Computed values

hexagonal cesium magnesium chloride (space group P63/mmc) was studied in PBE+D3(BJ), where its volume equals 29 Å³/atom.

Within PBE+D3(BJ), a neutral selenium antisite on the sulfur site (Se_S) (site 1 of 2) in trigonal Hf3S4Se2 (space group P-3m1) (calculated in a cell of 36 atoms) is found to have a mean outward shift of the defect site's first shell of neighbours of 0.031 Å and a largest shift of a host atom of 0.037 Å.

Within PET-MAD-S 1.6 (machine-learned potential), orthorhombic ordered Si0.75Ge0.25 (space group Fmm2) is found to have a shear modulus (Hill average) of 42.87 GPa, a Young's modulus (Hill average) of 108.5 GPa, a Poisson's ratio (Hill average) of 0.266, a longitudinal speed of sound in a polycrystal of 6.723 km/s, a transverse speed of sound in a polycrystal of 3.799 km/s and an elastic Debye temperature of 449.4 K.

A sheet of HgPSe3 (space group C2/c) (1 layer) was studied in r2SCAN+D3(BJ), where its ionization energy equals 6.0 eV.